Simulation summary

r2SCAN on r2SCAN+rVV10 geometries run on antipolar o-Hf₀.₅Zr₀.₅O₂ (100) film (Pbca, freestanding, 6 cation layers thick), top and bottom each with 1 extra O as peroxide per 27 Å² cell, alternating atomic layers of Hf and Zr, (hkl) in the 10.0 × 5.2 × 5.1 Å setting (remark: not checked against measurements) finished: γ_surf (mean of both faces, relative to the crystal and free O2 at 0 K) = 2.04 J m⁻², E_rel w.r.t. monoclinic P21/c bulk and O₂(g) at 0 K = 602.9 meV per cation, E(parent bulk) − E(monoclinic P21/c bulk) = 40.9 meV per cation, absolute electrostatic potential energy difference between the vacuum regions on either side of the slab = 0.00 eV
r2SCAN on r2SCAN+rVV10 geometries run on antipolar o-ZrO₂ (100) film (Pbca, freestanding, 6 cation layers thick), hkl for a 10.1 × 5.3 × 5.1 Å cell, ε_biax = -1.5%, bare (remark: not checked against measurements; it may have no barrier to the lower form; only metastable) finished: γ_surf (mean of both faces, relative to the equally strained crystal) = 1.95 J m⁻², E_rel (ref. bulk m-phase, P21/c, at zero strain) = 592.9 meV per cation, absolute electrostatic potential energy difference between the vacuum regions on either side of the slab = 0.00 eV
LDA on rescaled PBEsol geometries run on hexagonal Co (P6₃/mmc, #194), (0 1 1̄ 10) facet, unreconstructed (0001) vicinal (remark: not checked against measurements) finished: γ_surf = 3.03 J m⁻²